Q: What does HSE06 give for a neutral Au vacancy in Sr2AuBi in P4/mmm (32-atom cell)?
A: The density of states within about 0.4 eV of the Fermi level is 0.270 states/eV per atom.

Q: What does PET-OMat-S (machine-learned potential) give for the (100) surface of BaAu4As2 in C2/m (12.0 Å film)?
A: The surface energy is 0.47 J/m2.

Q: What does r²SCAN give for neutral V$_{Mo}$ (site 2 of 2) in monoclinic TaWMo$_{2}$N$_{4}$ in C2 (supercell size: 24 atoms, reference: pure elements)?
A: The formation energy is -1.56 eV.

Q: What does r2SCAN+rVV10 give for a neutral S vacancy (site 4 of 4) in Pt4S4Se3Te in P3m1 (36-atom cell, from the pure elements)?
A: The formation energy is 2.12 eV.

Q: What does r²SCAN give for monoclinic Na$_{2}$NiPbO$_{4}$ in P2/m?
A: The largest spin moment on one atom is 1.674 μB.

Q: What does r2SCAN+rVV10 give for cubic HfCoNiGa(1 1 0) surface in F$\bar{4}$3m (6.3 Å thick film) (remark: doubtful: it includes the strain energy of another functional's geometry)?
A: The surface energy is 2.32 J/m2.

Task: estimate the GGA-PBEsol result for orthorhombic GaAlAsSb(1 0 0) surface in Pmm2 (14.6 Å thick film).
Answer: ionization energy 4.68 eV

Q: What does optB88-vdW give for neutral V$_{La}$ in hexagonal LaAuSi in P6$_{3}$mc (supercell size: 24 atoms, reference: pure elements) (remark: doubtful: it includes the strain energy of another functional's geometry)?
A: The formation energy is 4.29 eV.

Q: What does HSE06 give for a neutral H vacancy (site 1 of 2) in hilgardite-1A (Ca2H2B5O10Cl) in P1 (40-atom cell)?
A: The calculated widest gap near the Fermi level is 4.640 eV, the calculated gap between filled and empty levels is 2.262 eV, the net spin moment of the cell is 1 μB and the largest spin moment on one atom is 0.541 μB.

Q: What does PET-OMat-S (machine-learned potential) give for orthorhombic BaAgSi in Immm?
A: The volume is 28.3 Å³/atom.

Task: estimate the SCAN result for orthorhombic MgCdS$_{2}$(1 0 0) surface in Pna2$_{1}$ (7.1 Å thick film).
Answer: electron affinity 3.68 eV

Task: estimate the PBEsol+DMFT result for orthorhombic Fe$_{5}$As(0 1 0) surface in Cmmm (17.8 Å thick film).
Answer: largest lasting moment of a d shell in the paramagnet 2.498 μB and largest instantaneous moment of a d shell 2.727 μB

Task: estimate the r²SCAN result for orthorhombic Y$_{4}$CBiSb in Cmcm.
Answer: volume 26.2 Å³/atom

Q: What does r²SCAN give for monoclinic Ca$_{3}$MgGe$_{8}$O$_{20}$ in Pm?
A: The mean electron effective mass is 0.32 m_e.

Q: What does mBEEF give for the (010) surface of Na2ZrSe3 in C2/m (17.9 Å film)?
A: The electron affinity is 4.64 eV.

Experimentally, MoTe2 (phase not stated) has an optical gap of 1.1 eV (monolayer, direct gap).
Q: What does HISS give for a nanosheet of hexagonal molybdenum ditelluride (MoTe$_{2}$) in P6$_{3}$mc (layer count 3)?
A: The calculated band gap is 1.46 eV.

Task: estimate the HSEsol result for tetragonal MgSc$_{2}$Fe(1 1 0) surface in P4/mmm (8.8 Å thick film).
Answer: calculated band gap 0.00 eV

Q: What does rev-vdW-DF2 give for the (11-20) surface of InGa3BP5 in R3m (7.6 Å film)?
A: The ionization energy is 5.37 eV.

Q: What does HSE06 give for hexagonal YTlSeTe(11$\bar{2}$0) surface in P$\bar{6}$m2 (10.5 Å thick film)?
A: The surface energy is 0.47 J/m2.

Task: estimate the LDA result for rhombohedral RbNaHg$_{2}$Br$_{6}$(11$\bar{2}$0) surface in R$\bar{3}$ (10.7 Å thick film) (remark: doubtful: it includes the strain energy of another functional's geometry).
Answer: surface energy 0.19 J/m2

Task: estimate the HSE06 result for tetragonal ZrHf$_{2}$Ta$_{2}$Co in I$\bar{4}$m2 (remark: doubtful: it includes the strain energy of another functional's geometry).
Answer: energy of mixing from ZrHf4Co and ZrTa4Co in the P4/mmm structure -131.0 meV/atom

Q: What does r²SCAN give for tetragonal Sr$_{4}$PbS$_{5}$(1 1 0) surface in I4/m (13.3 Å thick film)?
A: The electron affinity is 1.30 eV.

Q: What does HSE06 give for triclinic Sb$_{4}$In$_{2}$SeS$_{7}$Cl$_{2}$ in P1 (remark: doubtful: it includes the strain energy of another functional's geometry)?
A: The energy of mixing from Sb2InSe4Cl and Sb2InS4Cl in the C2/m structure is 6.641 meV/atom.

Task: estimate the DD-PBE0 result for Zn$_{As}$ (site 3 of 4) in monoclinic AsS$_{2}$ in P2$_{1}$ (1/8 substitution).
Answer: calculated widest gap near the Fermi level 1.252 eV, calculated gap between filled and empty levels 0.690 eV, net spin moment of the cell 1 μB and largest spin moment on one atom 0.254 μB

Task: estimate the vdW-DF3-opt1 result for the (100) surface of Pd3Ag4 in Immm (7.0 Å film).
Answer: density of states within about 0.2 eV of the Fermi level 0.477 states/eV per atom

Task: estimate the vdW-DF result for rhombohedral K$_{2}$InTiCl$_{6}$ in R$\bar{3}$.
Answer: calculated band gap 0.00 eV

Task: estimate the SG4 result for tetragonal CdZnGe$_{2}$As$_{4}$ in I$\bar{4}$.
Answer: volume 23.6 Å³/atom

Task: estimate the r²SCAN result for orthorhombic Ag$_{2}$SiSe$_{3}$(1 0 0) surface in Cmc2$_{1}$ (18.0 Å thick film).
Answer: surface energy 0.12 J/m2

Task: estimate the GGA-PBEsol result for tetragonal Li$_{2}$SrGeS$_{4}$(1 0 0) surface in I$\bar{4}$2m (9.8 Å thick film).
Answer: electron affinity 4.06 eV

Task: estimate the HSE06 result for Co$_{Pd}$ in a sheet of palladium tetrafluoride (PdF$_{4}$) (1/4 substitution).
Answer: calculated widest gap near the Fermi level 0.787 eV, calculated gap between filled and empty levels 0.787 eV, net spin moment of the cell 3 μB and largest spin moment on one atom 2.359 μB

Q: What does HISS give for P$_{As}$ (next to 2 Si) in monoclinic Ba$_{3}$Si$_{2}$As$_{4}$ in C2/c (1/16 substitution)?
A: The calculated widest gap near the Fermi level is 1.526 eV and the calculated gap between filled and empty levels is 1.526 eV.

Q: What does r²SCAN give for Zn$_{Pd}$ (next to 2 Au and 10 Pd) in cubic Pd$_{7}$Au in Fm$\bar{3}$m (1/28 substitution)?
A: The density of states within about 0.4 eV of the Fermi level is 1.361 states/eV per atom.